Task: estimate the RPBE ΔSCF on r²SCAN+rVV10 geometries result for a surface Ni atom (bonded to 4 Si, and to C of the adsorbate; 0.3 Å above the adsorbate-free surface's top heavy atom) beside reacted Ni(CO)4 (split into C3NiO3 (on Ni and Si) and CO (on Ni)) on bare (010) surface of NiSi (space group Pnma, b < a and b < c) (surface coverage 0.89 nm⁻²) (remark: its lab check passed, but had no case like this; the thin slab distorts; the surface is metastable, as it has a lower form; other products may be lower).
Answer: core-level Ni 2p3/2 binding-energy shift (relative to the substrate's own line) -0.06 eV